Calculated properties

ZnPbS2 (No. 187) / DFT-PBEsol (remark: doubtful) / me*: 0.23 m_e
Hf2FeKO6 (No. 38) / DFT-PBEsol (remark: not the ground state; doubtful) / me*: 4.30 m_e
Li4Ag3KS4 (No. 215) / DFT-PBE / me*: 0.20 m_e
AlInP2 (No. 160), -2% biaxial strain in the (0001) plane / vdW-DF-cx / me*: 0.36 m_e
CdSnS2, sheet / DFT-PBE / me*: 0.38 m_e
Pb2ZrSnO6 (Pmm2) / DFT-PBEsol / me*: 0.34 m_e
AlGaSb2 (No. 156), -0.75% uniaxial strain along [11-20] / DFT-PBEsol (remark: doubtful: the gap is so narrow that the bands may be inverted) / me*: 0.04 m_e
HfTi2SiO8 (Pm), +3% uniaxial strain along [010], other dimensions held / DFT (LDA) (remark: doubtful: the differences between the cells may be largely numerical noise or rounding) / me*: 1.11 m_e